| formula | symmetry | system | functional | remark | result | observed |
|---|---|---|---|---|---|---|
| CaCdHg$_6$S$_8$ | P-42m, No. 111 | - | MACE-MPA-0 (machine-learned potential) | - | elastic modulus C$_{44}$ 17.97 GPa; VRH Poisson's ratio 0.377; isotropic aggregate V$_P$ 3.223 km s⁻¹; transverse elastic wave velocity in the polycrystal 1.431 km s⁻¹; θ$_D$^el 159.2 K | - |
| AlBN$_2$ | P-6m2, No. 187 | - | GW (G₀W₀@PBE) | - | calculated E$_g$ 4.32 eV | - |
| InGaAlP3 | C222 | - | GGA-PBEsol | - | mean atomic volume 21.9 A^3/atom | - |
| ordered Hf$_{0.25}$Zr$_{0.75}$O$_2$ | Cm, No. 8 | - | PBE+U | - | calculated E$_g$ 4.54 eV | - |
| Ag$_2$In$_2$S$_3$Se | C2, No. 5 | - | r²SCAN | - | mean atomic volume 25.4 A^3/atom | - |
| SrZrO$_3$ (strontium zirconium trioxide) | Imma, No. 74 | - | GGA-PBEsol | - | theoretical density 5.477 g/cc; average nearest-neighbor distance 2.170 Å; unit-cell parameter a 5.801 Å; lattice parameter b 8.145 Å; lattice constant c 5.822 Å; shortest interatomic distance involving Zr 2.089 Å | SrZrO3 (Pnma): density = 5.48 g/cm³ |
| SiGe5N8 | Pm | - | GGA-PBEsol | - | mean atomic volume 12.0 A^3/atom | - |
| ordered Ni$_3$Ga$_{0.5}$Al$_{0.5}$ | P4/mmm, No. 123 | -1.5% (001) biaxial strain | GGA-PBEsol | - | total magnetic moment per atom 0.16 μ_B/atom | - |
| MgO (magnesium monoxide) | Pm-3n, No. 223 | -2% (001) biaxial strain | PBE0 | - | calculated smallest direct gap 5.101 eV | unstrained MgO (Fm-3m): band gap = 7.7 eV (approximate) |
| wurtzite indium monophosphide | - | (0001) biaxial strain, ε$_∥$ = +2%, ε$_⊥$ = 0 | GGA-PBEsol | - | average nearest-neighbor distance 2.569 Å; shortest In–neighbor distance in the first coordination shell 2.569 Å; longest In bond length in the first coordination shell 2.577 Å | - |
| MnTe | P63/mmc | +1.5% biaxial strain in the (11-20) plane | r²SCAN | - | calculated smallest direct gap 0.854 eV | unstrained MnTe (NiAs type, P63/mmc): smallest direct gap = 1.3 eV (approximate) |
| SSeSn | - | 2D sheet | HSE | doubtful | EA 4.84 eV | - |
| C$_2$Na$_2$Pt | P-3m1, No. 164 | - | HSE06@PBE | - | calculated E$_g$ 1.04 eV | - |
| Cs2ClBr | P4/mmm | +1.5% biaxial strain in the (001) plane | GGA-PBEsol | - | mean atomic volume 36.7 A^3/atom | - |
| AlInP$_2$Ti$_4$ | P-6m2, No. 187 | - | TPSS | - | density of states N(E) averaged over approximately E$_F$ ± 0.2 eV 0.442 states/eV per atom | - |
| CdHgS2 | Cm | -0.5% uniaxial strain along [100] | r²SCAN | - | m$_e$* 0.08 m₀ | - |
| ordered Hf$_{0.25}$Ti$_{0.75}$O$_2$ | Cm, No. 8 | - | GGA-PBE | - | mean atomic volume 12.9 A^3/atom | - |
| CoCu$_4$NiSn$_2$ | Amm2, No. 38 | uniaxially strained by -2.4% along [001] | GGA-PBE | - | mean atomic volume 13.7 A^3/atom | - |
| ordered W$_{0.5}$Mo$_{0.5}$O$_3$ | Pmn2$_1$, No. 31 | +2% (010) biaxial strain | rev-vdW-DF2 | - | calculated smallest direct gap 2.379 eV | - |
| GeIn | I-4m2, No. 119 | - | LDA (VWN) | - | density of states N(E) averaged over approximately E$_F$ ± 0.2 eV 0.499 states/eV per atom; average Fermi velocity 10.28 10⁵ m/s | - |
| ordered ZnS$_{0.5}$Te$_{0.5}$ | R3m, No. 160 | +0.8% (0001) biaxial strain | PET-OMAD-S (machine-learned potential) | - | mean atomic volume 23.7 A^3/atom | - |
| GeSi2N4 | P21/m | - | PET-OMat-S (machine-learned potential) | - | formation energy -0.80 eV/atom | - |
| LaTaO4 | P2/c | -1% uniaxial strain along [001] | WC | - | m$_e$* 1.52 m₀ | - |
| Al$_2$BN$_3$ | P3m1, No. 156 | - | GGA-PBEsol | - | θ$_D$^el 931.2 K | - |